Computed values

crystal	symmetry	system	functional	remark	result	experimental value
PbCaS2	R-3m, No. 166	-	LDA	-	directionally averaged hole effective mass (harmonic mean) 0.301 mₑ	-
Bi2InSbTe6	-	neutral Te vacancy (next to 4 Bi, 1 In and 1 Sb) in a sheet, 20-atom cell	SCAN	doubtful	work function φ 4.61 eV	-
Pt2ThSi2(100) surface	P4/nmm, No. 129	6.4 Å thick film	r²SCAN	-	computed bandgap 0.00 eV	-
AlBN2	R3m, No. 160	substitutional Si impurity at the N site (site 4 of 4), site fraction 1/16	r²SCAN	doubtful	net spin magnetization integrated over the cell 0.120 Bohr magnetons; maximum site-projected spin moment 0.022 Bohr magnetons	-
Ge5Si(010) surface	Imm2, No. 44	slab thickness 6.1 Å, H-passivated	PBE0@PBE	-	computed lowest direct bandgap 2.778 eV	-
zinc-blende SnC	F-43m	-	r²SCAN	-	atomic volume 16.1 Å³/atom	-
Cd2EuAs2	P-3m1, No. 164	-	GGA-PBEsol	doubtful	electronic DOS in a window of about ±0.2 eV centered on the Fermi energy 0.267 states/eV per atom; spin polarization ratio near the Fermi energy 84.04 %	-
iron (Fe)	Fm-3m, No. 225	(111) facet, 7.9 Å thick film	GGA-PBE	doubtful: it includes the strain energy of another functional's geometry	surface formation energy 2.77 J m⁻²	Fe (Im-3m): mean surface energy = 2 J/m² (rounded value)
monoclinic hafnia(010) surface	-	5.2 Å thick film	GGA-PBE	-	electron affinity 1.82 eV	HfO2 (phase not stated): electron affinity = 2.5 eV
ordered LuScAs1.5P0.5	I4/mmm, No. 139	-	GGA-PBE	-	calculated density 6.709 g/cc; mean distance to the closest neighbouring atom 2.757 Å; a-axis lattice constant 5.570 Å; cell length c 11.10 Å; mean separation ⟨d⟩ between phosphorus and its 6 closest neighbors 2.765 Å; mean separation ⟨d⟩ between arsenic and its 6 closest neighbors 2.787 Å	-
Ba2BiSbO4Cl2	Amm2	-	GGA-PBEsol	-	low-frequency dielectric constant 12.5	-
Al3PAsSb	Cm, No. 8	substitutional Te impurity at the Sb site, site fraction 1/6	r²SCAN+D3(BJ)	doubtful: it includes the strain energy of another functional's geometry	substitutional energy 0.25 eV	-
BaSr2Ca15	C2/m	-	MACE-MPA-0 (machine-learned potential)	-	transverse acoustic velocity vT in polycrystalline form 1.957 km/s; Debye temperature (elastic) 183.3 K	-
Co6Fe(11-20) surface	R-3m, No. 166	3.7 Å thick film	GGA-PBEsol	-	electronic DOS in a window of about ±0.2 eV centered on the Fermi energy 1.304 states/eV per atom; spin polarization ratio near the Fermi energy -76.49 %; maximum site-projected spin moment 2.858 Bohr magnetons	-
W2Ti(0001) surface	P-3m1, No. 164	8.2 Å thick film	PET-MAD-S 1.6 (machine-learned potential)	-	surface formation energy 4.07 J m⁻²	-
ordered Sn0.2Ge0.8Se0.2Te0.8	Cm, No. 8	neutral Sn self-interstitial, 30 atoms per supercell, pure elements as reference	TPSS	doubtful: it includes the strain energy of another functional's geometry	E_f 2.00 eV	-
ordered Cd0.5Zn0.5WO4	P2, No. 3	-	GGA-PBE	-	computed width of the largest electronic gap close to EF 2.969 eV; computed E_gap (HOMO-LUMO) 2.969 eV	-
ordered W0.5Mo0.5Se2	Pmma, No. 51	sheet, layer number N = 1	LDA	-	electron affinity 4.03 eV	-
In2GaAlO6	R3	-	SevenNet-l3i5 (machine-learned potential)	-	C44 70.21 GPa; maximum zone-centre vibrational frequency of the computational cell 638.3 1/cm; mixing enthalpy with respect to R3 In3AlO6 and R3 Ga3AlO6 4.639 meV per atom; Poisson's ratio from the Hill-averaged bulk and shear moduli 0.313; polycrystalline longitudinal sound velocity 6.732 km/s; transverse acoustic velocity vT in polycrystalline form 3.514 km/s	-
AlGa2SbAs2(11-20) surface	P3m1, No. 156	8.3 Å thick film	HSEsol	-	ionization potential (IP) 5.39 eV	-
ordered Sn0.25Ge0.75	R3m, No. 160	-	PBE+D3	doubtful: it includes the strain energy of another functional's geometry	heat of formation 0.06 eV atom⁻¹	-
GaNi2As(010) surface	Pmc21, No. 26	17.4 Å thick film	GGA-PBEsol	-	work function φ 4.36 eV	-
4H-SiC	P63mc	(10-10) surface, 10.7 Å film, hydrogen-capped	GGA-PBEsol	-	ionization potential (IP) 4.96 eV	-
Ta2O5	Pmmn	(010) surface, 13.0 Å film	SevenNet-0 (machine-learned potential)	-	surface formation energy 0.61 J m⁻²	-